Relaxed structures from a DFT study of the 180° domain wall on (11-20) in wurtzite Al0.833Mg0.083Hf0.083N

They can include metastable forms and reference structures, such as a clean host or a free molecule. Learned potentials proposed many of the starting structures, and made any amorphous part.

The alloy with the wall at one place (Al100Hf10Mg10N120), relaxed in r2SCAN+rVV10:
240
Lattice="10.0131 0 -0.005 0 10.9785 0.0152 -0.0122 2.7767 23.8365" pbc="T T T"
N 2.612 3.039 0.838
N 7.848 3.037 0.843
Al 9.811 3.047 0.816
Al 7.28 4.84 0.796
N 0.268 4.852 0.821
N 7.909 8.319 0.79
Al 9.847 8.423 0.812
N 2.764 8.556 0.814
N 5.468 10.144 0.831
N 0.132 10.33 0.827
Al 2.132 10.323 0.805
Hf 7.534 10.302 0.771
Mg 4.749 3.122 0.866
Al 2.199 4.823 0.859
N 5.412 4.994 0.899
Al 4.682 8.465 0.887
N 7.891 5.819 2.315
N 0.396 7.527 2.294
N 2.712 0.304 2.354
Hf 4.773 0.287 2.378
N 0.274 2.131 2.417
Al 2.163 2.151 2.373
Al 7.294 2.152 2.415
N 2.8 5.765 2.404
Al 4.691 5.783 2.378
Al 9.801 5.788 2.353
Al 2.239 7.605 2.394
N 5.302 7.579 2.407
Al 7.207 7.586 2.366
N 7.831 0.344 2.531
Al 9.778 0.329 2.475
N 5.426 2.167 2.562
N 7.694 8.522 3.907
N 2.861 8.606 3.865
N 7.896 2.934 4.035
N 2.781 2.999 3.973
Al 4.684 3.041 4.031
Al 9.804 3.008 4.016
Al 2.212 4.842 3.982
N 0.249 4.86 3.991
N 5.263 4.855 3.965
Hf 7.307 4.869 4.007
Al 4.725 8.487 3.962
Mg 9.774 8.514 3.958
Al 2.201 10.354 4.005
N 0.344 10.482 4.015
N 5.337 10.315 4.123
Al 7.264 10.33 4.064
N 2.825 5.624 5.535
N 5.332 7.513 5.489
Mg 2.216 7.58 5.545
Al 7.283 7.639 5.485
N 0.335 2.133 5.602
Al 2.233 2.133 5.594
N 5.316 2.139 5.577
Al 7.227 2.089 5.601
Al 4.677 5.699 5.577
Al 9.797 5.798 5.631
N 2.821 11.285 5.579
Al 4.711 11.34 5.602
N 7.843 11.292 5.581
Al 9.76 11.307 5.564
N 7.858 5.839 5.708
N 0.215 7.561 5.668
N 5.375 4.796 7.049
N 7.773 8.651 7.016
N 7.841 2.996 7.144
Al 2.225 4.86 7.139
Al 9.779 8.569 7.085
Al 7.266 10.474 7.149
N 2.82 3.019 7.171
Al 4.729 3.047 7.162
Al 9.754 3.021 7.166
N 0.304 4.812 7.154
Al 7.227 4.787 7.183
Hf 4.754 8.564 7.167
N 0.291 10.397 7.159
Al 2.196 10.428 7.176
N 5.36 10.524 7.18
N 2.755 8.645 7.276
N 2.679 5.881 8.604
N 0.319 2.124 8.747
Al 7.238 2.14 8.739
N 5.341 2.159 8.726
Al 9.829 5.689 8.748
N 0.141 7.635 8.746
Al 2.145 7.61 8.737
Hf 7.435 7.595 8.719
N 2.817 11.294 8.739
N 7.833 11.303 8.735
Al 9.749 11.31 8.725
Al 2.24 2.139 8.762
N 7.858 5.607 8.77
Mg 4.699 5.706 8.769
Al 4.713 11.366 8.773
N 5.408 7.692 8.874
N 2.87 2.909 10.323
N 7.844 2.971 10.318
Al 9.745 3.032 10.329
N 0.223 4.823 10.335
Mg 2.27 4.854 10.315
N 2.761 8.55 10.33
Al 9.83 8.612 10.325
N 7.922 8.726 10.348
N 0.348 10.402 10.295
Al 2.244 10.397 10.318
N 5.3 10.36 10.306
Al 7.197 10.479 10.305
Al 4.736 3.013 10.354
Al 7.222 4.741 10.374
Al 4.674 8.572 10.378
N 5.352 4.794 10.476
N 5.356 2.017 11.787
N 7.83 11.304 11.849
Al 9.745 11.327 11.808
N 0.338 2.107 11.898
Al 2.277 2.108 11.875
Al 7.219 2.113 11.881
N 7.87 5.681 11.889
Al 9.83 5.741 11.863
Al 4.69 5.805 11.91
N 0.207 7.611 11.872
Al 2.211 7.603 11.882
N 5.323 7.655 11.906
N 2.803 11.266 11.896
Al 4.726 11.306 11.854
N 2.787 5.892 11.975
Hf 7.392 7.618 11.973
N 9.801 10.296 13.428
Al 0.436 3.124 13.505
N 2.363 3.083 13.539
Mg 5.337 3.102 13.501
N 7.453 3.058 13.478
N 9.89 4.886 13.54
Al 0.402 8.506 13.54
N 2.312 8.565 13.512
Al 2.935 10.325 13.515
N 4.847 10.359 13.524
Al 7.878 10.405 13.479
Al 7.964 4.805 13.564
Al 2.915 4.924 13.576
N 4.797 5.006 13.563
Al 5.352 8.578 13.595
N 7.296 8.643 13.727
Al 7.894 2.25 15.05
N 9.786 7.568 14.991
Al 5.389 11.348 15.029
N 7.344 11.4 14.974
Al 2.97 2.201 15.098
N 9.819 2.275 15.097
Al 0.419 5.806 15.103
N 2.308 5.824 15.139
Al 5.411 5.79 15.075
N 7.332 5.769 15.083
Al 7.945 7.547 15.147
Al 2.907 7.635 15.086
N 4.824 7.611 15.071
Hf 0.404 11.318 15.086
N 2.442 11.318 15.083
N 4.815 2.095 15.194
N 2.458 8.657 16.549
N 4.83 4.867 16.629
Al 5.349 8.453 16.644
Al 0.419 3.137 16.708
N 2.31 3.053 16.662
Al 5.406 3.071 16.654
N 7.332 3.056 16.677
Al 2.905 4.887 16.694
Al 7.914 4.886 16.685
N 9.807 4.911 16.679
N 7.31 8.373 16.728
Mg 0.444 8.488 16.711
Al 3.008 10.374 16.679
N 5.021 10.376 16.664
Hf 7.721 10.367 16.713
N 9.748 10.471 16.793
N 4.812 2.19 18.231
Al 5.412 5.72 18.21
N 4.886 7.512 18.157
Mg 2.804 7.587 18.232
N 2.341 11.328 18.225
Al 5.369 11.408 18.232
Al 2.904 2.195 18.255
Al 7.926 2.229 18.28
N 9.833 2.18 18.261
N 2.256 5.643 18.256
Al 0.407 5.763 18.302
N 7.337 5.753 18.269
Al 7.977 7.532 18.314
Al 0.436 11.36 18.311
N 9.841 7.553 18.407
N 7.28 11.394 18.428
N 4.78 4.865 19.716
N 4.726 10.462 19.711
Al 0.424 3.093 19.84
N 2.302 3.052 19.841
Al 5.387 3.135 19.782
N 7.315 3.086 19.834
Al 2.904 4.892 19.83
Hf 5.338 8.506 19.82
Al 2.803 10.406 19.831
Al 7.92 4.906 19.872
N 9.822 4.863 19.871
Al 0.448 8.533 19.885
N 7.416 8.592 19.852
Al 8.011 10.405 19.89
N 9.895 10.411 19.855
N 2.338 8.621 19.966
N 4.729 13.191 21.29
Al 0.407 5.817 21.431
N 2.303 5.817 21.423
N 7.433 5.862 21.402
Al 7.981 7.621 21.446
Al 0.455 11.328 21.436
N 2.372 11.333 21.448
N 9.866 13.125 21.394
Al 2.843 13.196 21.435
Al 7.985 13.182 21.358
Mg 5.362 5.774 21.469
Al 2.852 7.641 21.504
N 9.867 7.657 21.46
Hf 5.347 11.333 21.454
N 7.422 11.321 21.463
N 4.732 7.745 21.557
Mg 5.367 3.14 22.947
N 7.496 3.148 22.875
N 7.346 8.563 22.947
Al 0.33 3.137 22.96
N 2.237 3.077 23.009
Al 2.893 4.907 23.037
N 9.843 4.929 22.998
Al 7.923 4.972 22.954
Al 0.412 8.567 23.003
Al 8.008 10.286 22.966
Al 2.818 10.359 23.03
N 9.908 10.38 22.95
N 4.706 4.896 23.072
N 2.303 8.578 23.056
Al 5.395 8.57 23.074
N 4.752 10.336 23.114

The alloy with the wall at one place (Al100Hf10Mg10N120), relaxed in r2SCAN+rVV10:
240
Lattice="10.0131 0 -0.0038 0 10.9785 0.0147 -0.0093 2.7757 23.8498" pbc="T T T"
N 0.386 10.219 0.665
Al 2.32 10.282 0.748
N 2.71 3.045 0.763
N 7.815 3.023 0.836
Mg 4.805 3.053 0.807
Al 9.766 3.099 0.782
Al 2.236 4.845 0.838
N 0.278 4.861 0.807
N 2.895 8.523 0.807
Al 9.804 8.469 0.816
N 5.305 10.333 0.841
Al 7.21 10.359 0.809
Al 7.233 4.802 0.892
N 5.376 4.965 0.887
Al 4.778 8.526 0.867
N 7.838 8.597 1
N 2.701 0.31 2.347
Al 4.651 0.309 2.349
Hf 9.926 0.325 2.321
N 7.859 0.361 2.28
Al 2.281 2.209 2.342
N 0.387 7.523 2.252
Al 2.252 7.573 2.341
Al 7.201 2.174 2.386
N 0.36 2.29 2.395
N 2.831 5.757 2.411
Al 4.729 5.761 2.389
N 7.862 5.765 2.404
Al 9.773 5.766 2.371
N 5.332 7.589 2.386
N 5.349 2.013 2.496
Al 7.218 7.535 2.46
Al 4.741 3.025 3.944
N 5.351 4.816 3.914
Al 4.669 8.46 3.913
N 2.804 8.563 3.859
N 5.193 10.335 3.95
N 2.83 3.013 3.96
N 7.847 3.023 3.968
Al 9.757 3.105 4.002
Al 7.248 4.849 3.976
N 0.327 4.889 3.987
Al 2.246 4.852 3.99
N 7.75 8.433 4.002
Mg 9.843 8.424 3.995
Al 2.26 10.335 3.991
Hf 7.252 10.353 3.989
N 0.333 10.439 4.082
N 5.356 7.484 5.407
N 5.319 2.127 5.522
Al 4.735 5.665 5.492
N 7.838 5.714 5.548
Al 4.675 11.349 5.486
N 0.336 2.162 5.562
Al 2.24 2.158 5.555
Al 7.228 2.195 5.565
N 2.87 5.62 5.558
Al 9.749 5.762 5.595
Mg 2.195 7.546 5.563
Al 7.313 7.509 5.563
N 2.789 11.28 5.579
Al 9.796 11.339 5.627
N 0.189 7.524 5.721
N 7.882 11.36 5.656
N 5.379 4.826 7.008
N 5.417 10.437 6.977
Al 4.739 3.099 7.071
N 7.858 3.056 7.101
Al 9.748 3.063 7.126
Al 2.233 4.865 7.149
Al 7.237 4.868 7.135
Hf 4.798 8.475 7.106
N 7.737 8.535 7.149
Al 2.147 10.365 7.148
N 2.824 3.015 7.156
N 0.315 4.835 7.161
Al 9.707 8.494 7.163
N 0.249 10.365 7.18
Al 7.328 10.377 7.165
N 2.794 8.618 7.272
N 5.417 2.186 8.574
N 0.279 2.11 8.691
Al 2.17 2.169 8.724
Al 7.288 2.186 8.653
Mg 4.746 5.738 8.748
N 2.683 5.803 8.723
N 7.854 5.811 8.689
Al 9.762 5.798 8.716
N 2.719 11.305 8.731
Hf 4.769 11.308 8.718
N 0.271 7.641 8.763
Al 2.168 7.597 8.766
Al 7.274 7.595 8.773
N 5.402 7.71 8.842
N 7.774 11.284 8.767
Al 9.715 11.288 8.751
Mg 4.712 3.118 10.232
N 7.921 3.118 10.151
Al 9.897 3.108 10.24
N 2.6 3.041 10.317
N 0.284 4.907 10.303
Al 2.218 4.892 10.293
N 5.442 4.863 10.337
Al 7.242 4.924 10.277
N 2.749 8.547 10.3
N 7.863 8.528 10.293
Al 9.774 8.562 10.304
Al 2.176 10.318 10.288
Al 7.26 10.263 10.297
N 0.266 10.378 10.29
Al 4.682 8.515 10.351
N 5.339 10.274 10.367
N 4.806 1.957 11.923
Al 2.848 2.077 11.905
Hf 7.86 2.147 11.905
Al 7.964 7.59 11.925
N 7.311 11.192 11.933
N 2.332 11.254 11.92
N 9.916 2.138 11.965
Al 0.356 5.83 11.953
N 2.293 5.831 11.965
N 7.55 5.798 11.976
Mg 5.395 5.884 11.978
Al 2.871 7.623 11.986
N 9.883 7.64 11.962
N 4.743 7.752 12
Al 5.371 11.19 11.989
Al 0.425 11.261 11.972
N 7.273 8.588 13.41
N 9.782 10.297 13.401
N 2.423 3.068 13.515
Al 2.842 4.948 13.522
Al 7.989 4.912 13.527
Al 0.446 8.564 13.495
Al 5.349 8.565 13.494
Al 2.903 10.392 13.527
N 4.828 10.366 13.544
Al 7.945 10.355 13.487
Al 0.479 3.083 13.569
Hf 5.233 3.069 13.56
N 7.31 3.126 13.627
N 9.889 4.889 13.552
N 2.33 8.555 13.553
N 4.703 4.978 13.663
N 2.373 11.361 14.973
N 9.798 2.3 15.114
N 7.286 5.681 15.137
Al 0.438 5.794 15.142
N 2.317 5.802 15.128
Al 2.908 7.622 15.12
N 4.903 7.637 15.104
Hf 7.822 7.641 15.123
N 9.856 7.632 15.104
Al 5.404 11.237 15.101
Mg 0.373 11.299 15.096
N 7.365 11.298 15.07
Al 2.854 2.109 15.16
Al 7.948 2.167 15.177
Al 5.347 5.807 15.168
N 4.812 2.075 15.299
Mg 2.796 10.334 16.625
N 4.881 10.281 16.591
Al 0.394 3.102 16.688
N 2.293 3.097 16.694
Al 5.407 3.142 16.75
N 7.315 3.079 16.726
Al 2.89 4.911 16.717
N 4.804 4.907 16.716
Al 7.924 4.867 16.739
N 9.821 4.923 16.717
N 2.276 8.384 16.675
Al 5.353 8.505 16.729
Al 7.957 10.419 16.671
Al 0.434 8.524 16.758
N 7.304 8.617 16.842
N 9.826 10.315 16.849
N 4.773 7.557 18.183
Hf 5.192 11.358 18.243
N 7.294 11.42 18.156
Al 7.944 2.234 18.279
N 9.845 2.164 18.277
Al 2.841 2.26 18.304
N 4.756 2.373 18.323
Al 0.416 5.797 18.311
N 2.308 5.771 18.307
Al 5.379 5.815 18.293
N 7.312 5.792 18.276
Al 2.894 7.609 18.258
Al 7.934 7.579 18.337
N 9.824 7.597 18.304
Al 0.516 11.33 18.277
N 2.424 11.412 18.373
N 2.314 8.605 19.752
Hf 7.926 10.378 19.806
Al 0.41 3.097 19.855
N 2.299 3.092 19.885
N 7.319 3.094 19.853
Al 5.398 3.165 19.911
Al 2.9 4.912 19.902
N 4.824 4.941 19.877
Al 7.909 4.907 19.866
N 9.803 4.889 19.863
Mg 5.315 8.446 19.92
N 7.433 8.447 19.913
Al 0.462 8.505 19.868
Al 2.853 10.377 19.903
N 9.963 10.417 19.896
N 4.785 10.434 19.972
N 7.243 11.464 21.391
N 9.828 13.14 21.417
Al 2.909 13.166 21.439
N 4.806 13.157 21.437
Al 7.931 13.239 21.435
N 2.25 5.674 21.454
N 7.349 5.747 21.458
Al 0.415 5.779 21.469
Al 5.408 5.802 21.493
Al 7.948 7.529 21.479
Mg 2.877 7.612 21.496
N 9.867 7.619 21.466
Al 0.465 11.345 21.491
N 2.357 11.329 21.508
Al 5.319 11.374 21.463
N 4.883 7.538 21.612
Al 0.454 3.109 22.933
N 4.816 4.802 22.929
N 2.354 3.077 22.994
Al 5.37 3.093 22.992
N 7.317 3.064 23.009
Al 2.927 4.893 22.994
Al 7.883 4.867 23.033
N 9.801 4.856 23.035
N 7.368 8.419 23.029
Al 5.364 8.489 23.047
Al 0.419 8.596 23.015
Al 2.957 10.376 23.037
N 9.755 10.396 22.964
N 2.295 8.693 23.132
N 5.018 10.404 23.053
Hf 7.672 10.385 23.081

The alloy with the wall at one place (Al100Hf10Mg10N120), relaxed in r2SCAN+rVV10:
240
Lattice="10.0131 0 0 0 10.9785 0 -0.0184 2.8076 23.846" pbc="T T T"
N 0.386 10.22 0.664
Al 2.321 10.282 0.747
N 2.711 3.045 0.762
N 7.818 3.024 0.836
Mg 4.806 3.054 0.803
Al 9.768 3.099 0.786
Al 2.237 4.846 0.837
N 0.28 4.862 0.806
N 2.896 8.523 0.807
Al 9.806 8.47 0.82
N 5.307 10.333 0.836
Al 7.212 10.36 0.807
Al 7.235 4.803 0.89
N 5.378 4.965 0.886
Al 4.779 8.527 0.865
N 7.84 8.598 0.999
N 2.701 0.309 2.346
Al 4.652 0.309 2.342
Hf 9.93 0.324 2.327
N 7.863 0.361 2.279
Al 2.282 2.208 2.34
N 0.389 7.524 2.253
Al 2.254 7.573 2.342
Al 7.204 2.174 2.385
N 0.361 2.29 2.397
N 2.833 5.757 2.41
Al 4.73 5.761 2.387
N 7.864 5.766 2.403
Al 9.775 5.766 2.374
N 5.333 7.589 2.384
N 5.352 2.013 2.49
Al 7.219 7.535 2.458
Al 4.744 3.024 3.938
N 5.353 4.816 3.911
Al 4.671 8.46 3.91
N 2.806 8.561 3.862
N 5.193 10.336 3.937
N 2.833 3.013 3.958
N 7.85 3.024 3.969
Al 9.76 3.106 4.008
Al 7.25 4.849 3.973
N 0.329 4.89 3.985
Al 2.248 4.852 3.989
N 7.75 8.434 4.001
Mg 9.845 8.424 4.001
Al 2.263 10.334 3.994
Hf 7.252 10.354 3.986
N 0.337 10.437 4.084
N 5.355 7.482 5.404
N 5.323 2.126 5.513
Al 4.737 5.665 5.487
N 7.838 5.714 5.546
Al 4.676 11.347 5.473
N 0.339 2.163 5.566
Al 2.241 2.156 5.551
Al 7.233 2.193 5.565
N 2.873 5.618 5.559
Al 9.748 5.763 5.594
Mg 2.193 7.544 5.565
Al 7.312 7.509 5.56
N 2.791 11.277 5.582
Al 9.806 11.34 5.631
N 0.191 7.526 5.726
N 7.892 11.36 5.651
N 5.43 10.412 6.936
N 5.39 4.821 7
N 2.822 3.019 7.148
Al 4.727 3.103 7.057
N 7.871 3.055 7.107
Al 9.758 3.059 7.147
N 0.313 4.829 7.147
Al 7.244 4.862 7.132
Hf 4.778 8.47 7.102
N 7.757 8.537 7.143
Al 7.331 10.366 7.149
Al 2.225 4.864 7.151
Al 9.711 8.501 7.174
N 0.263 10.376 7.192
Al 2.163 10.373 7.174
N 2.775 8.617 7.288
N 5.401 2.196 8.533
Al 7.282 2.179 8.634
N 0.286 2.118 8.712
Al 2.218 2.145 8.703
Mg 4.767 5.749 8.707
N 2.612 5.8 8.718
N 7.85 5.802 8.676
Al 9.821 5.802 8.696
Al 7.299 7.581 8.737
N 2.786 11.305 8.73
Hf 4.862 11.301 8.692
N 7.724 11.287 8.746
Al 9.725 11.32 8.732
N 0.216 7.646 8.767
Al 2.152 7.58 8.751
N 5.401 7.68 8.796
N 7.471 3.103 10.243
Mg 5.309 3.11 10.314
Al 7.936 4.921 10.349
Al 0.428 3.109 10.353
N 2.326 3.05 10.362
Al 2.913 4.9 10.381
N 9.864 4.88 10.372
N 2.275 8.544 10.395
N 7.384 8.518 10.387
Al 0.368 8.565 10.402
Al 2.87 10.291 10.401
Al 7.924 10.281 10.369
N 9.824 10.382 10.36
N 4.719 4.895 10.45
Al 5.445 8.505 10.455
N 4.817 10.272 10.455
N 4.785 1.955 11.919
Al 2.871 2.096 11.889
Hf 7.909 2.125 11.905
Al 0.396 5.814 11.925
Al 2.904 7.633 11.939
Al 7.963 7.598 11.912
Al 0.448 11.233 11.932
N 7.269 11.167 11.901
N 2.326 11.253 11.906
N 9.957 2.135 11.962
N 2.277 5.832 11.955
N 7.485 5.791 11.963
Mg 5.41 5.862 11.954
N 9.846 7.631 11.956
N 4.761 7.764 11.973
Al 5.363 11.178 11.974
N 7.271 8.578 13.425
N 9.781 10.296 13.392
N 2.436 3.074 13.516
Al 7.979 4.906 13.522
N 9.881 4.893 13.543
Al 2.852 4.959 13.52
N 2.34 8.547 13.541
Al 0.445 8.556 13.497
Al 5.339 8.563 13.506
Al 7.934 10.349 13.485
Al 2.902 10.39 13.538
Al 0.491 3.086 13.575
Hf 5.226 3.069 13.558
N 7.311 3.111 13.61
N 4.829 10.369 13.554
N 4.714 4.982 13.674
N 2.367 11.365 14.974
N 9.798 2.303 15.115
N 7.287 5.677 15.132
Al 0.436 5.792 15.134
N 2.315 5.801 15.127
Al 2.904 7.621 15.116
N 4.898 7.635 15.11
Hf 7.824 7.638 15.131
N 9.859 7.632 15.106
Al 5.406 11.239 15.104
Mg 0.367 11.299 15.087
N 7.367 11.299 15.066
Al 2.856 2.112 15.16
Al 7.948 2.168 15.172
Al 5.348 5.808 15.174
N 4.813 2.076 15.299
Mg 2.795 10.337 16.625
N 4.881 10.283 16.594
Al 0.395 3.103 16.687
N 2.293 3.098 16.694
Al 5.407 3.144 16.75
N 7.315 3.079 16.721
Al 2.89 4.912 16.716
N 4.804 4.908 16.72
Al 7.926 4.866 16.737
N 9.821 4.924 16.718
N 2.277 8.386 16.674
Al 5.351 8.507 16.731
Al 7.958 10.419 16.67
Al 0.435 8.526 16.757
N 7.302 8.619 16.845
N 9.826 10.316 16.85
N 4.773 7.558 18.185
Hf 5.193 11.36 18.245
N 7.296 11.421 18.154
Al 7.944 2.236 18.276
N 9.845 2.165 18.279
Al 2.842 2.261 18.303
N 4.756 2.374 18.322
Al 0.416 5.798 18.309
N 2.308 5.772 18.306
Al 5.379 5.817 18.295
N 7.313 5.793 18.274
Al 2.894 7.61 18.257
Al 7.934 7.58 18.337
N 9.824 7.598 18.306
Al 0.515 11.332 18.275
N 2.424 11.413 18.373
N 2.314 8.607 19.752
Hf 7.926 10.378 19.804
Al 0.41 3.098 19.854
N 2.3 3.093 19.884
N 7.319 3.095 19.851
Al 5.398 3.166 19.91
Al 2.9 4.913 19.901
N 4.824 4.941 19.877
Al 7.91 4.909 19.865
N 9.803 4.89 19.865
Mg 5.316 8.447 19.921
N 7.433 8.447 19.913
Al 0.462 8.506 19.866
Al 2.853 10.378 19.902
N 9.963 10.417 19.898
N 4.785 10.435 19.973
N 7.244 11.465 21.39
N 9.829 13.141 21.419
Al 2.91 13.167 21.438
N 4.806 13.158 21.435
Al 7.931 13.241 21.433
N 2.25 5.674 21.453
N 7.35 5.748 21.457
Al 0.415 5.78 21.467
Al 5.409 5.803 21.492
Al 7.949 7.53 21.478
Mg 2.877 7.612 21.494
N 9.868 7.62 21.468
Al 0.466 11.346 21.489
N 2.358 11.33 21.508
Al 5.319 11.375 21.463
N 4.884 7.538 21.612
Al 0.455 3.109 22.932
N 4.817 4.802 22.928
N 2.355 3.078 22.993
Al 5.372 3.094 22.989
N 7.319 3.066 23.007
Al 2.928 4.893 22.992
Al 7.885 4.868 23.032
N 9.802 4.857 23.038
N 7.37 8.421 23.029
Al 5.365 8.49 23.046
Al 0.42 8.596 23.013
Al 2.958 10.376 23.036
N 9.757 10.396 22.967
N 2.296 8.694 23.131
N 5.018 10.405 23.052
Hf 7.675 10.386 23.079

The alloy with the wall at one place (Al100Hf10Mg10N120), relaxed in r2SCAN+rVV10:
240
Lattice="10.0131 0 0 0 10.9785 0 -0.0184 2.8076 23.846" pbc="T T T"
N 0.394 10.22 0.669
N 2.719 3.047 0.767
N 7.824 3.025 0.84
Mg 4.813 3.054 0.81
Al 9.774 3.101 0.79
Al 2.245 4.848 0.842
N 0.287 4.863 0.811
N 2.904 8.524 0.811
Al 9.812 8.471 0.826
Al 2.329 10.284 0.752
N 5.314 10.335 0.844
Al 7.219 10.361 0.813
Al 7.241 4.804 0.896
N 5.385 4.966 0.891
Al 4.787 8.528 0.871
N 7.846 8.599 1.004
Hf 9.936 0.326 2.33
N 7.869 0.362 2.284
Al 2.291 2.21 2.345
N 0.397 7.524 2.257
Al 2.262 7.574 2.346
N 2.711 0.311 2.351
Al 4.661 0.31 2.352
Al 7.211 2.175 2.39
N 0.37 2.291 2.399
N 2.841 5.758 2.415
Al 4.738 5.762 2.393
N 7.872 5.766 2.408
Al 9.783 5.767 2.38
N 5.342 7.591 2.39
N 5.359 2.014 2.499
Al 7.228 7.536 2.464
Al 4.751 3.027 3.947
N 5.362 4.817 3.918
Al 4.68 8.461 3.917
N 2.815 8.563 3.865
N 2.841 3.014 3.963
N 7.858 3.025 3.97
Al 9.768 3.106 4.009
Al 7.259 4.85 3.978
N 0.339 4.89 3.991
Al 2.257 4.853 3.994
N 7.762 8.434 4.005
Mg 9.856 8.424 4.006
Al 2.272 10.336 3.995
N 5.204 10.336 3.952
Hf 7.263 10.353 3.992
N 0.345 10.438 4.086
N 5.369 7.484 5.41
N 5.331 2.128 5.523
Al 4.747 5.666 5.497
Al 4.687 11.35 5.488
N 0.348 2.162 5.565
Al 2.252 2.158 5.557
Al 7.24 2.195 5.565
N 2.882 5.621 5.564
N 7.85 5.715 5.55
Al 9.761 5.761 5.602
Mg 2.207 7.545 5.57
Al 7.327 7.51 5.565
N 2.802 11.28 5.583
Al 9.81 11.338 5.634
N 0.203 7.523 5.728
N 7.896 11.361 5.657
N 5.391 4.826 7.014
N 5.434 10.437 6.974
Al 4.749 3.098 7.073
N 7.871 3.057 7.101
Al 9.762 3.059 7.136
Al 7.25 4.869 7.136
Hf 4.809 8.477 7.108
N 7.757 8.538 7.149
N 2.835 3.016 7.157
N 0.328 4.833 7.163
Al 2.247 4.867 7.156
Al 9.727 8.494 7.176
N 0.266 10.364 7.184
Al 2.164 10.367 7.157
Al 7.345 10.378 7.167
N 2.805 8.617 7.282
N 5.423 2.192 8.578
Al 7.302 2.191 8.65
N 0.289 2.105 8.699
Al 2.183 2.167 8.72
N 2.689 5.798 8.736
N 7.866 5.815 8.686
Al 9.778 5.798 8.714
N 2.742 11.301 8.735
Hf 4.798 11.308 8.716
Mg 4.768 5.726 8.759
N 0.283 7.645 8.779
Al 2.19 7.6 8.776
Al 7.292 7.601 8.763
N 5.415 7.715 8.84
N 7.783 11.279 8.77
Al 9.734 11.28 8.756
N 7.944 3.127 10.154
N 2.62 3.041 10.317
Mg 4.695 3.106 10.269
Al 9.848 3.092 10.262
N 0.278 4.903 10.318
Al 2.187 4.9 10.32
Al 7.264 4.941 10.289
N 2.813 8.544 10.339
N 7.864 8.511 10.322
Al 2.202 10.335 10.326
Al 7.271 10.276 10.332
N 0.317 10.356 10.301
N 5.484 4.857 10.373
Al 4.715 8.508 10.381
Al 9.752 8.523 10.354
N 5.373 10.306 10.407
N 5.39 1.958 11.842
Hf 7.437 2.134 11.842
Al 7.196 7.603 11.843
N 7.887 11.163 11.843
N 2.786 11.286 11.848
N 0.19 2.129 11.931
Al 2.187 2.1 11.858
N 2.635 5.792 11.903
N 7.867 5.837 11.917
Al 9.808 5.839 11.885
Mg 4.749 5.852 11.86
N 0.322 7.636 11.901
Al 2.244 7.593 11.888
N 5.323 7.746 11.909
Al 4.716 11.223 11.897
Al 9.825 11.223 11.883
N 2.446 3.057 13.523
Al 2.823 4.946 13.536
N 2.384 8.543 13.55
Al 0.466 8.563 13.539
Al 5.349 8.6 13.522
N 7.3 8.62 13.477
Al 7.979 10.342 13.53
N 9.842 10.273 13.465
N 4.822 10.383 13.548
Al 0.432 3.099 13.592
Hf 5.128 3.053 13.566
N 7.263 3.132 13.647
Al 7.941 4.89 13.55
N 9.867 4.888 13.566
Al 2.875 10.375 13.563
N 4.716 4.971 13.691
N 2.36 11.362 14.989
N 9.782 2.306 15.129
N 7.279 5.688 15.139
Al 0.435 5.79 15.14
N 2.31 5.799 15.131
Al 2.923 7.614 15.116
N 4.899 7.639 15.105
Hf 7.845 7.641 15.135
N 9.877 7.625 15.115
Al 5.416 11.238 15.095
Mg 0.372 11.313 15.111
N 7.368 11.31 15.072
Al 2.839 2.102 15.182
Al 7.927 2.181 15.168
Al 5.353 5.813 15.171
N 4.8 2.065 15.318
Mg 2.804 10.331 16.633
N 4.889 10.283 16.589
Al 0.385 3.107 16.698
N 2.285 3.1 16.703
N 7.31 3.084 16.733
Al 2.89 4.913 16.723
N 4.803 4.913 16.722
Al 7.921 4.87 16.743
N 9.817 4.927 16.726
N 2.285 8.382 16.673
Al 5.359 8.507 16.73
Al 7.958 10.424 16.676
Al 5.405 3.148 16.757
Al 0.443 8.527 16.765
N 7.309 8.621 16.848
N 9.827 10.316 16.863
N 4.778 7.561 18.186
Hf 5.194 11.363 18.242
N 7.295 11.425 18.159
Al 7.943 2.239 18.283
N 9.845 2.166 18.288
Al 2.843 2.263 18.312
N 4.756 2.378 18.329
Al 0.417 5.8 18.315
N 2.309 5.774 18.311
Al 5.381 5.819 18.299
N 7.314 5.797 18.28
Al 2.899 7.611 18.26
Al 7.938 7.584 18.342
N 9.828 7.6 18.313
Al 0.518 11.333 18.284
N 2.428 11.414 18.377
N 2.319 8.609 19.754
Hf 7.93 10.381 19.808
Al 0.412 3.1 19.861
N 2.302 3.095 19.892
N 7.322 3.098 19.858
Al 5.401 3.169 19.917
Al 2.903 4.915 19.906
N 4.827 4.944 19.882
Al 7.912 4.911 19.87
N 9.806 4.892 19.872
Al 0.467 8.508 19.873
Mg 5.32 8.45 19.924
N 7.438 8.45 19.918
Al 2.858 10.38 19.907
N 9.967 10.419 19.906
N 4.791 10.439 19.973
N 7.249 11.467 21.394
N 9.833 13.142 21.426
Al 2.915 13.169 21.444
N 4.811 13.159 21.442
Al 7.936 13.242 21.439
N 2.255 5.677 21.459
Al 0.42 5.782 21.473
Al 5.414 5.806 21.497
N 7.354 5.751 21.462
Al 7.954 7.532 21.483
Mg 2.883 7.614 21.499
N 9.873 7.622 21.474
Al 0.471 11.348 21.496
N 2.363 11.331 21.513
Al 5.325 11.376 21.466
N 4.889 7.542 21.616
Al 0.46 3.111 22.939
N 4.823 4.804 22.933
N 2.36 3.08 22.998
Al 5.377 3.095 22.996
N 7.324 3.067 23.013
Al 2.934 4.895 22.998
Al 7.89 4.87 23.037
N 9.808 4.858 23.042
N 7.375 8.422 23.034
Al 0.426 8.598 23.019
Al 2.965 10.378 23.041
N 9.762 10.397 22.973
Al 5.371 8.491 23.052
N 2.302 8.696 23.136
N 5.025 10.406 23.056
Hf 7.679 10.388 23.084
